According to AM05, CaAgTeF in P4/nmm (remark: doubtful) has a hole mass (harmonic mean over directions) of 0.419 m_e. At the HSE06 hybrid DFT level, BaLiPt in P4/nmm (remark: doubtful: it includes the strain energy of another functional's geometry) shows an energy of formation of -0.62 eV/atom. At the SOGGA level, AuPd2InSn4 in P-3m1 shows a density of states within about 0.2 eV of the Fermi level of 0.393 states/eV per atom. According to PET-OMAD-S (machine-learned potential), SrAg₄Sn in F-43m has an energy of formation of -0.25 eV/atom. At the HSE06 hybrid DFT level, Co2CrGaO6 in R3 (+1.6% biaxial strain in the (0001) plane) shows a net moment of 0.30 μB/atom. According to HSE06 hybrid DFT, Hg₅MgSe₅Te in Pmm2 has a computed smallest direct gap of 0.257 eV. At the r2SCAN+rVV10 level, TaNb2Cr2N5 in Imm2 (at 10 GPa) shows a computed band gap of 0.00 eV. According to GGA-PBEsol, CeCoSb₂ in P4/nmm (+1.6% (110) biaxial strain) has a computed band gap of 0.00 eV.